According to r2SCAN+U, Ti3SiO6 in P-1 has a largest atomic moment of 0.72 μB, a magnetisation of 0.00 T and a lead of parallel spins over the best other order of -8 meV per magnetic atom.
According to r2SCAN+rVV10, Ta3Al3Bi4 in #220 has a largest atomic moment of 0.39 μB, a magnetisation of 0.08 T, a size of the spin polarisation at Fermi level of 4 % and a lead of parallel spins over the best other order of 7 meV per magnetic atom.
According to r2SCAN meta-GGA, CaTiSe2 in #2 has a largest atomic moment of 1.05 μB and a magnetisation of 0.00 T.
According to r2SCAN meta-GGA, Ti3C in #194 (remark: the magnetic order is undecided) has a largest atomic moment of 0.35 μB, a magnetisation of 0.00 T, a size of the spin polarisation at Fermi level of 0.00 % and a lead of parallel spins over the best other order of -1 meV per magnetic atom.